## dimerized Si(100) (2×1) with a monolayer of H, one on each dimer atom, surface Si atom (bonded to 3 Si, and to N of the adsorbate; level with the adsorbate-free surface's top heavy atom) beside the adsorbed product of the step Si-H* + HfCp(NMe2)3 → Si-NMe2* + HfH(C5H5)(NMe2)2, coverage 0.85 per nm²
PBEsol ΔSCF on r2SCAN+rVV10 geometries results
remark: the product may have lower forms
Si 2p3/2 core-electron binding energy (CEBE) from the adsorbate-free substrate's vacuum level on a scale anchored to one measured line: 104.47 eV
Si 2p3/2 core-level shift with respect to the substrate line: 0.48 eV

## dried amorphous SiO2, with strained, exposed Si and 1.4 free OH per nm², Si atom (in Cl5Si2; bonded to 2 Cl and Si, and to O of the surface) of reacted Si2Cl6 (split into Cl5Si2 (on O) and Cl (on Si)), coverage 0.69 per nm²
PBEsol ΔSCF on r2SCAN+rVV10 geometries results
remark: its lab check passed, but had no case like this; one small patch, and a learned potential made the glass; the surface is metastable, as it has a lower form; other products may be lower
Si 2p3/2 core-electron binding energy (CEBE) from the adsorbate-free substrate's vacuum level on a scale anchored to one measured line: 108.39 eV
Si 2p3/2 core-level shift with respect to the substrate line: -0.18 eV